First-principles data

At the DFT-LDA level, tetragonal Ba2TiSnO6 in P4/mmm, #123 ((001) biaxial strain, ε = +1%) shows an energy relative to the unstrained cell of 2.835 meV/atom and a mean in-plane stress, positive in tension of 3.424 GPa.
According to GGA-PBEsol, orthorhombic RbYOTe in Pmm2, #25 (-2.25% equibiaxial strain in (001), other strain components zero) has an energy relative to the unstrained cell of 9.005 meV/atom and a mean in-plane stress, positive in tension of -1.987 GPa.
According to GFN1-xTB (tight binding), orthorhombic Co3Ni2Si10 in Immm, #71 ((001) biaxial strain, ε = +3%) has an energy relative to the unstrained cell of 11.72 meV/atom and a mean in-plane stress, positive in tension of 3.893 GPa.
According to PET-OMat-S (machine-learned potential), rhombohedral Li16TaNbP8O in R3, #146 ((0001) biaxial strain, ε = +1.5%) has an energy relative to the unstrained cell of 1.771 meV/atom and a mean in-plane stress, positive in tension of 1.146 GPa.
According to MACE-MPA-0 (machine-learned potential), tetragonal NbNiAl2 in I-4m2, #119 ((001) biaxial strain, ε = +3%) has an energy relative to the unstrained cell of 18.10 meV/atom and a mean in-plane stress, positive in tension of 6.013 GPa.
At the GGA-PBE level, Ta3SbO10 in Pm (+2.25% uniaxial strain along [010]) shows an energy relative to the unstrained cell of 12.82 meV/atom and a uniaxial stress, positive in tension of 13.11 GPa.
At the PET-OMAD-S (machine-learned potential) level, NaSi2N3 in Cmc21 (-2.4% uniaxial strain along [010], other dimensions held) shows an energy relative to the unstrained cell of 6.290 meV/atom and a uniaxial stress, positive in tension of -8.026 GPa.
At the PET-OMat-S (machine-learned potential) level, rutile germanium(IV) oxide ((001) biaxial strain, ε = -2%) shows an energy relative to the unstrained cell of 8.143 meV/atom and a mean in-plane stress, positive in tension of -7.004 GPa.
According to rev-vdW-DF2, trigonal ordered NbS1.25Se0.75 in P3m1, #156 ((0001) biaxial strain, ε = +3%) has an energy relative to the unstrained cell of 23.85 meV/atom and a mean in-plane stress, positive in tension of 5.813 GPa.
At the SevenNet-l3i5 (machine-learned potential) level, cubic Fe4Co3Pd in Im-3m, #229 (+1.5% strain applied along the [111] axis) shows an energy relative to the unstrained cell of 1.698 meV/atom and a uniaxial stress, positive in tension of 2.898 GPa.
According to PET-MAD-S 1.6 (machine-learned potential), tetragonal ordered Hf0.75Zr0.25O2 in P-42m, #111 (+1% strain applied along the [001] axis) has an energy relative to the unstrained cell of 1.064 meV/atom and a uniaxial stress, positive in tension of 2.952 GPa.
According to rigid-ion Morse (force field), Mg3Zn5O8 in Pm (+2% uniaxial strain along [001], other dimensions held) has an energy relative to the unstrained cell of 2.757 meV/atom and a uniaxial stress, positive in tension of 3.687 GPa.